First-principles data

Compound & Symmetry & Method & Result \\
\hline
rhombohedral Rb$_2$MoCl$_6$ & R$\bar{3}$m & r2SCAN+U+rVV10 & site-averaged Mo spin moment (incl. induced contributions) 2 μ_B \\
MgZrPt6 & P4/mmm & DFT-r2SCAN & volume 15.7 Å3/atom \\
monoclinic Y$_3$Se$_4$ & C2/m & r2SCAN+rVV10 & volume 27.6 Å3/atom \\
monoclinic AgGaO(SO$_4$) & C2/c & DFT-r2SCAN & non-SOC r2SCAN band gap 2.58 eV \\
monoclinic Rb$_3$Ac$_2$BiS$_6$ & C2/m & r2SCAN+rVV10 & formation energy per atom -1.76 eV per atom \\
tetragonal RuSn$_4$ & I4/mmm & DFT-r2SCAN & ratio of absorption cross-section to particle volume for a small sphere suspended in water at wavelengths of 400 to 700 nm 10 μm²/μm³; ratio of absorption cross-section to particle volume for a small sphere suspended in water at wavelengths of 700 to 1350 nm 6.4 μm²/μm³ \\
La2(CN2)3 & R-3c & r2SCAN + SOC & valence-band spin-splitting energy 0.00 meV; valence-band linear Rashba/Dresselhaus spin-splitting coefficient 0.00 eV Å; CB spin splitting 0.00 meV; linear spin-splitting coefficient of the conduction band 0.00 eV Å \\
HfTi5In7 & Imm2 & DFT-r2SCAN & formation energy per atom -0.15 eV per atom \\